According to r2SCAN+rVV10, Fm-3m ScSb(100) on Fm-3m TaN(100) has an ideal work of separation (W_sep) of 1.28 J m-2, a shortest film–substrate distance of 2.18 Å and a contact potential difference of 1.15 eV.
At the r2SCAN+rVV10 level, AlGaAs2(100) [zincblende (110)] with a Nb4AlC3(0001) overlayer shows a shortest film–substrate distance of 2.58 Å and an interface dipole potential of 0.249 eV.
At the r2SCAN+rVV10 level, δ-NbN(100) with a Ta4N5(001) overlayer shows an ideal work of separation (W_sep) of 3.58 J m-2, a shortest film–substrate distance of 2.11 Å and a contact potential difference of -0.0376 eV.
At the r2SCAN+rVV10 level, MgO(100) with a LaSe(100) overlayer (remark: this method failed a lab check: work of separation) shows an ideal work of separation (W_sep) of 0.603 J m-2.
At the r2SCAN+rVV10 with HSE06 band edges level, a Li3As(10-10)/WSe2(0001) heterostructure, fit 2 shows a band offset VBM(Li3As) − VBM(WSe2) of 1.08 eV and a band offset CBM(Li3As) − CBM(WSe2) of 0.745 eV.
According to r2SCAN+rVV10, tetragonal BaTiO3(100) with a ThOS(001) overlayer, fit 2 has an ideal work of separation (W_sep) of 0.840 J m-2, a shortest film–substrate distance of 2.05 Å and an interface dipole potential of 0.322 eV.
According to r2SCAN+rVV10 with HSE06 band edges, a ZnSnAs2(110)/P2O5(100) heterostructure has a band offset VBM(ZnSnAs2) − VBM(P2O5) of 5.85 eV and a band offset CBM(ZnSnAs2) − CBM(P2O5) of -1.11 eV.
At the r2SCAN+rVV10 level, Sb1 Te1 (space group P-3m1) shows an average volume per atom of 32.5 Å3/atom.
At the r2SCAN+rVV10 with HSE06 band edges level, an Ag2ZnSnS4(001)/ZnO(11-20) heterostructure shows a band offset VBM(Ag2ZnSnS4) − VBM(ZnO) of 0.766 eV and a band offset CBM(Ag2ZnSnS4) − CBM(ZnO) of -0.431 eV.
At the r2SCAN+rVV10 level, Mo(110) on HfO2(210) (polar orthorhombic hafnia structure) shows an equilibrium interface separation d_eq of 1.50 Å.
At the r2SCAN+rVV10 with HSE06 band edges level, a BN/HfSSe heterobilayer shows a band offset CBM(BN) − CBM(HfSSe) of 3.74 eV.
At the r2SCAN+rVV10 level, BaSnO3(110) with a Cu2S(101) overlayer shows an ideal work of separation (W_sep) of 1.03 J m-2, a shortest film–substrate distance of 1.86 Å and an interface dipole potential of 0.110 eV.
At the r2SCAN+rVV10 level, Pcca BiGaO3(100) on Pmc21 ScAlN2(010) [wurtzite (10-10)] shows an ideal work of separation (W_sep) of 2.35 J m-2, a shortest film–substrate distance of 2.03 Å and an interface dipole potential of 1.12 eV.
According to r2SCAN+rVV10 with HSE06 band edges, a Ba4As2O(001)/Ca2SiO4(100) heterostructure has a band offset VBM(Ba4As2O) − VBM(Ca2SiO4) of 4.18 eV and a band offset CBM(Ba4As2O) − CBM(Ca2SiO4) of -0.617 eV.
At the r2SCAN level, Au3Ir/a-HfSiO4 (remark: a learned potential made the glass) shows a work function of the separated electrode of 5.10 eV and an unrelaxed W_ad of 0.290 J m-2.
According to r2SCAN+rVV10 with HSE06 band edges, a MoTe2/MoSi2N4 heterobilayer (remark: this method failed a lab check: barrier for holes) has a band offset VBM(MoSi2N4) − VBM(MoTe2) of -0.956 eV.
At the r2SCAN+rVV10 level, Fm-3m GdSb(100) on Im-3m W(100) shows an ideal work of separation (W_sep) of 3.75 J m-2, a shortest film–substrate distance of 2.89 Å and a contact potential difference of -0.386 eV.
According to r2SCAN+rVV10, the Cu(111)/olivine-structured Mg2SiO4(100) interface (remark: this method failed a lab check: a work of adhesion's change between two substrates) has a separation work of 0.840 J m-2, a min(W_sep, 2γ_metal) of 0.843 J m-2 and a Young's contact angle of 123 degrees.
At the r2SCAN+rVV10 with HSE06 band edges level, a phosphorene/WS2 heterobilayer shows a band offset CBM(phosphorene) − CBM(WS2) of -0.0174 eV.
At the r2SCAN+rVV10 level, Fm-3m MgO(100) on Fd-3m C(110), fit 2 shows a shortest film–substrate distance of 2.98 Å.
At the r2SCAN+rVV10 level, LaZn5(11-21) with a Sn(100) overlayer shows an ideal work of separation (W_sep) of 1.59 J m-2, a shortest film–substrate distance of 2.68 Å and a contact potential difference of 0.153 eV.
At the r2SCAN+rVV10 with HSE06 band edges level, a BeTe(110)/OsSb2(110) heterostructure shows a band offset VBM(BeTe) − VBM(OsSb2) of 0.277 eV and a band offset CBM(BeTe) − CBM(OsSb2) of 1.78 eV.
At the r2SCAN+rVV10 level, Fm-3m Au(111) on Fm-3m BaTe(100) (remark: this method failed a lab check: work of separation) shows an ideal work of separation (W_sep) of 0.974 J m-2.
At the r2SCAN+rVV10 with HSE06 band edges level, ZrS3 on WTeSe shows a band offset CBM(ZrS3) − CBM(WTeSe) of -0.656 eV.
At the HSE06 + SOC level, the junction between In0.625Al0.375As0.9375P0.0625 and GaSb on a (001) GaSb substrate shows a band offset CBM(GaSb) − CBM(In0.625Al0.375As0.9375P0.0625) of 0.415 eV, a band offset VBM(In0.625Al0.375As0.9375P0.0625) − VBM(GaSb) of -0.655 eV, a calculated E_g(In0.625Al0.375As0.9375P0.0625) of 0.829 eV and a calculated E_g(GaSb) of 0.589 eV.
At the r2SCAN+rVV10 level, P6/mmm YSi2(10-11) on Im-3m K(100) shows an ideal work of separation (W_sep) of 0.687 J m-2, a shortest film–substrate distance of 3.24 Å and a contact potential difference of 1.91 eV.
At the r2SCAN+rVV10 with HSE06 band edges level, a MgAl2O4(100)/CuGaO2(01-12) heterostructure shows a band offset VBM(MgAl2O4) − VBM(CuGaO2) of -2.16 eV and a band offset CBM(MgAl2O4) − CBM(CuGaO2) of 2.67 eV.
At the r2SCAN+rVV10 level, LaYO3(001) with a PdCoO2(01-12) overlayer (remark: this method failed a lab check: work of separation) shows an ideal work of separation (W_sep) of 1.94 J m-2.
According to r2SCAN+rVV10 with HSE06 band edges, a film of VP(10-10) on ZnTe(100) (remark: this method failed a lab check: a barrier's change between two metals on one substrate) has a Φ_Bn of 1.36 eV and a Φ_Bp of 0.673 eV.
At the r2SCAN level, O6 Os2 Rb1 (space group Fd-3m) shows a misfit strain for the best simple symmetry-preserving match to SrTiO3(111) of 22.73 %.
At the r2SCAN+rVV10 with HSE06 band edges level, a tetragonal ZrO2(101)/SrZn2As2(0001) heterostructure shows a band offset VBM(ZrO2) − VBM(SrZn2As2) of -3.92 eV and a band offset CBM(ZrO2) − CBM(SrZn2As2) of 0.681 eV.
At the r2SCAN+rVV10 level, SrSiO3(100) with a Pd7Se4(010) overlayer, fit 2 (remark: this method failed a lab check: work of separation) shows an ideal work of separation (W_sep) of 0.941 J m-2.